Computed values

transition-state theory on HSE06-D3(BJ)//r2SCAN+rVV10 run on wurtzite CoO(0001) with 5.7 bridging OH per nm² (a model of cobalt's native oxide), carrying the product of MoCl5 → MoCl4* + Cl*, reaction MoCl4* + H2 → MoHCl3* + HCl, at a gas pressure of 10 Pa, in a 1.40 nm² simulation cell (remark: not checked against measurements; a lower path may exist; a spin crossing wasn't calculated; other bonds change too; the precursor's own reaction is doubtful) finished: log10 of the rate constant of the reverse reaction in s⁻¹ at 250 °C = 4.5
transition-state theory on ωB97M-V//r2SCAN+rVV10 run on m-ZrO2(-111) hydroxylated with 4.5 bridging OH nm⁻², reaction [C2H5O]* + Hf(NMe2)4 → NMe2* + [C2H5O]Hf(NMe2)3 (Hf(NMe2)4 = tetrakis(dimethylamido)hafnium) at a full inhibitor layer of ethanol (bound by EtOH + OH* → C2H5O* + H2O; 4.5 per nm²), at a gas pressure of 10 Pa, in a 1.33 nm² simulation cell (remark: not checked against measurements; from a constrained structure, not a true saddle; other bonds change too; with estimated vibrations) finished: log10 of the rate constant of the reverse reaction in s⁻¹ at 250 °C = 8.5
transition-state theory on rev-vdW-DF2//r2SCAN+rVV10 run on clean W(110), reaction Mo(NMe2)4 → C8H23MoN4* + H* (by C-H scission; Mo(NMe2)4 = tetrakis(dimethylamido)molybdenum) at a full inhibitor layer of butanethiol (bound by BuSH → C4H9* + S* + ½ H2; 2.7 per nm²), less one molecule per cell,, at a gas pressure of 10 Pa, in a 1.48 nm² simulation cell (remark: not checked against measurements; an unconfirmed saddle; with estimated vibrations) finished: log10 of the rate constant of the reverse reaction in s⁻¹ at 250 °C = 4.6, log10 of the reaction probability per surface collision at 250 °C = -6.0
transition-state theory on optB88-vdW//r2SCAN+rVV10 run on clean Ru(0001), reaction MoOF4 → MoOF3* + F*, at a gas pressure of 10 Pa, in a 1.01 nm² simulation cell (remark: r2SCAN+rVV10 missed its lab check on sticking probabilities; a higher saddle may lie on the way) finished: log10 of the rate constant of the reverse reaction in s⁻¹ at 250 °C = 9.1
transition-state theory on HSE06-D3(BJ)//r2SCAN+rVV10 run on amorphous HfO2 with 6.7 OH per nm², reaction O-H* + BuCHCH2 → O-(BuCHCH2·H)* (BuCHCH2 = 1-hexene), 1.19 nm² cell, gas at 10 Pa (remark: r2SCAN+rVV10 missed its lab check on sticking probabilities; includes a surface proton's move; one patch of a glass that a learned potential made) finished: log10 of the rate constant of the reverse reaction in s⁻¹ at 250 °C = -2.6
transition-state theory on r2SCAN+rVV10 run on clean Cu(111), reaction HfCl4 → HfCl3* + Cl* at a full inhibitor layer of butylamine (bound by BuNH2 → C4H10N* + ½ H2; 6.1 per nm²), at a gas pressure of 10 Pa, in a 1.48 nm² simulation cell (remark: not checked against measurements; a product has no bond to the surface, and might desorb; an inhibitor lifts off the surface, over an unknown barrier; from a constrained structure, not a true saddle; includes a rearrangement of the surface; the inhibitors move aside, over an unknown barrier; with estimated vibrations) finished: log10 of the rate constant of the reverse reaction in s⁻¹ at 250 °C = 1.1
transition-state theory on HSE06-D3(BJ)//r2SCAN+rVV10 run on Cu2O(100) model of the Cu native oxide, with 5.6 bridging OH sites per nm², reaction [C5H7O2]* + Hf(NMe2)4 → NMe2* + [C5H7O2]Hf(NMe2)3* (Hf(NMe2)4 = tetrakis(dimethylamido)hafnium) at a full inhibitor layer of acetylacetone (enol) (bound by Hacac + OH* → C5H7O2* + H2O; 2.8 per nm²), at a gas pressure of 10 Pa, in a 1.43 nm² simulation cell (remark: not checked against measurements; a surface atom is drawn up, over an unknown barrier; from a constrained structure, not a true saddle; in the adsorbed product the ligand only bridges to the surface; with estimated vibrations) finished: log10 of the rate constant of the reverse reaction in s⁻¹ at 250 °C = 0.1
transition-state theory on optB88-vdW//r2SCAN+rVV10 run on a-Al2O3 with a surface OH coverage of 7.2 per nm², reaction O-H* + SiMe2(nOct)(NMe2) → O-SiMe2(nOct)* + HNMe2 (SiMe2(nOct)(NMe2) = (dimethylamino)dimethyl(octyl)silane), at a gas pressure of 10 Pa, in a 2.22 nm² simulation cell (remark: r2SCAN+rVV10 missed its lab check on sticking probabilities; a lower path may exist; one patch of a glass that a learned potential made; the slab has a lower form) finished: log10 of the rate constant of the reverse reaction in s⁻¹ at 250 °C = -1.0, log10 of the reaction probability per surface collision at 250 °C = -3.6
transition-state theory on r2SCAN+rVV10 run on pristine TiN(100), reaction [C4H9S]* + ZrCl4 → Cl* + [C4H9S]ZrCl3 at a full inhibitor layer of butanethiol (bound by BuSH → C4H9S* + ½ H2; 5.6 per nm²), at a gas pressure of 10 Pa, in a 1.78 nm² simulation cell (remark: not checked against measurements; from a constrained structure, not a true saddle; in the adsorbed product the ligand only bridges to the surface; other bonds change too; the reference layer relaxed to a lower form; the top may be a constrained point on the way into the layer; with estimated vibrations) finished: log10 of the rate constant of the reverse reaction in s⁻¹ at 250 °C = -3.8
transition-state theory on rev-vdW-DF2//r2SCAN+rVV10 run on amorphous SiO2 with 4.1 OH per nm², reaction OH* + MeSH → SMe* + H2O (MeSH = methanethiol), 1.45 nm² cell, gas at 10 Pa (remark: this method missed its lab check on sticking probabilities; one patch of a glass that a learned potential made; the reference surface relaxed to a lower form; the slab has a lower form) finished: log10 of the rate constant of the reverse reaction in s⁻¹ at 250 °C = 5.1, log10 of the reaction probability per surface collision at 250 °C = -15.0
transition-state theory on rev-vdW-DF2//r2SCAN+rVV10 run on amorphous MoO3 with 4.1 OH per nm² (a model of molybdenum's native oxide), reaction O-H* + Ru(EtCp)2 → O-Ru(EtCp)* + EtCpH (Ru(EtCp)2 = bis(ethylcyclopentadienyl)ruthenium), 1.46 nm² cell, gas at 10 Pa (remark: this method missed its lab check on sticking probabilities; one patch of a glass that a learned potential made) finished: log10 of the rate constant of the reverse reaction in s⁻¹ at 250 °C = 7.9, log10 of the reaction probability per surface collision at 250 °C = -6.4
transition-state theory on optB88-vdW//r2SCAN+rVV10 run on NH2/NH-terminated amorphous Si3N4 (4.3 NH2/nm², 4.3 NH/nm²), reaction [C4H10N]H* + HfCp(NMe2)3 → [C4H10N]Hf(C5H5)(NMe2)2* + HNMe2 (HfCp(NMe2)3 = (cyclopentadienyl)tris(dimethylamido)hafnium) at a full inhibitor layer of butylamine (bound by BuNH2 → C4H11N*; 1.7 per nm²), at a gas pressure of 10 Pa, in a 1.16 nm² simulation cell (remark: not checked against measurements; a product has no bond to the surface, and might desorb; an unconfirmed saddle; its edge-sharing tetrahedra may be unusually reactive; one patch of a glass that a learned potential made; other bonds change too; the slab has a lower form; with estimated vibrations) finished: log10 of the rate constant of the reverse reaction in s⁻¹ at 250 °C = 9.6